trigonal MgCdS2 in P3m1, #156, In at the Cd position, on 1 of 9 sublattice sites by GGA-PBEsol → a-axis lattice constant 4.094 Å, c-axis length 6.593 Å, mean dopant–neighbour distance over the 4 closest atoms 2.564 Å, volume change per atom 1.091 %
orthorhombic lanthanum dititanate in Cmc2_1, #36, neutral La monovacancy (7-fold site), 44 atoms per supercell by GGA-PBE → average nearest-neighbor outward relaxation at the defect site 0.157 Å, maximum atomic displacement in the host lattice 0.483 Å
monoclinic BiSb3S2Te4 in Cm, #8, (010) slab, 4.2 Å slab by PET-OMAD-S (machine-learned potential) → surface energy γ 0.22 J/m^2
trigonal Li5Na in P-3m1, #164 by GGA-PBEsol → D(E) averaged from about 0.4 eV below to about 0.4 eV above E_F 0.480 states/eV per atom, direction-averaged Drude plasma frequency 6.022 eV, basal-plane Drude plasma energy ħω_p 6.246 eV, ω_p ∥ c 5.547 eV, mean ρ_0 × λ over crystal directions 11.30 10⁻¹⁶ Ω m², product of resistivity and electron mean free path in the ab plane 10.61 10⁻¹⁶ Ω m²
NbNiAl2 in I-4m2, (100) surface, 9.4 Å film by MACE-MPA-0 (machine-learned potential) → surface energy γ 1.77 J/m^2
CdO in Fm-3m, (110) surface, 6.7 Å film by PET-OMAD-S (machine-learned potential) → surface energy γ 1.30 J/m^2; vs observed: CdO (Fm-3m): mean surface energy = 0.5 J/m² (rough surface enthalpy from heat of dissolution of powder, heat of solution calorimetry)
hexagonal NbTaP2 in P-6m2, #187, (11-20) slab, 6.6 Å slab by GGA-PBE → surface energy γ 2.40 J/m^2
monoclinic Cd4SrBaP4 in C2/m, #12 by GGA-PBEsol (remark: doubtful) → ε_∞ (isotropic average) 12.12, long-wavelength refractive index n_∞ averaged over polarisation directions 3.481
Sb2Se3 in Pnma, sheet, 1 layer by BLYP+D3 → formation energy -0.14 eV per atom
Cu2NiSn in Ama2, (100) surface, 4.3 Å film by GGA-PBE → nearest-neighbor distance averaged over all atoms 2.549 Å, separation of the film's two opposite outermost atomic planes 2.719 Å, minimum distance between any two atoms 2.451 Å
Sn4SiGe3 in P3m1, Mn substituting for Si, under +3% of biaxial strain in the (0001) plane (on the ordered crystal's own axes), 1 in 4 by r²SCAN → D(E) averaged from about 0.4 eV below to about 0.4 eV above E_F 0.190 states/eV per atom, near-E_F spin polarization 14.56 %, total spin moment per cell 3.878 μ_B, highest spin moment of any atom 3.891 μ_B
hexagonal Al5Mo in P6_322, #182, neutral Mo monovacancy, 48-atom cell, Al-rich growth conditions by rev-vdW-DF2 (remark: doubtful: it includes the strain energy of another functional's geometry) → formation energy 1.51 eV
rock-salt yttrium(III) nitride in Fm-3m, #225, (110) slab, 3.4 Å slab by GGA-PBEsol → nearest-neighbor distance averaged over all atoms 2.145 Å, separation of the film's two opposite outermost atomic planes 1.446 Å, minimum distance between any two atoms 2.145 Å
hcp Fe in P63/mmc, (0001) surface, 9.6 Å film by GGA-PBE (remark: doubtful) → D(E) averaged from about 0.2 eV below to about 0.2 eV above E_F 1.774 states/eV per atom
CoNiSi4 in P4/mmm by LDA → volume 12.3 Å³ per atom
hexagonal WNbTe4 in P-6m2, #187, neutral H in an interstitial position, 24 atoms per supercell by rev-vdW-DF2 → D(E) averaged from about 0.4 eV below to about 0.4 eV above E_F 0.340 states/eV per atom
orthorhombic MnTiSi2 in Pmn2_1, #31, (100) slab, 5.6 Å slab by GGA-PBEsol → nearest-neighbor distance averaged over all atoms 2.377 Å, separation of the film's two opposite outermost atomic planes 4.039 Å, minimum distance between any two atoms 2.295 Å
MnAs2O6 in P-31m by GGA-PBE → highest spin moment of any atom 4.238 μ_B
monoclinic Al2GaN3 in Cm, #8, neutral H in an interstitial position, 24 atoms per supercell, pure elements as reference by GGA-PBE → formation energy 3.35 eV
rhombohedral aluminum(III) oxide in R3m, #160, neutral Al monovacancy (5-fold site), 35 atoms per supercell by r²SCAN → total spin moment per cell 3 μ_B, highest spin moment of any atom 0.520 μ_B
orthorhombic titanium orthosilicate in Cmmm, #65 by SevenNet-l3i5 (machine-learned potential) → softest optical mode frequency at q = 0 (negative if unstable) 143.4 cm^-1
trigonal TiSiC2 in P3m1, #156, Bi at the Si position (site 1 of 3), 16.7% Bi doping by GGA-PBEsol (remark: doubtful: the moment doesn't fit the electron count, so bands are partly filled on this k-mesh) → total spin moment per cell 0.755 μ_B, highest spin moment of any atom 0.149 μ_B
orthorhombic Pd2ZnMn in Pmmm, #47, (110) slab, 6.7 Å slab by GGA-PBE → nearest-neighbor distance averaged over all atoms 2.635 Å, separation of the film's two opposite outermost atomic planes 4.624 Å, minimum distance between any two atoms 2.583 Å
LiPd2Tl in I4/mmm, Cd substituting for Tl, 1 in 8 by GGA-PBE → ΔE_sub -0.30 eV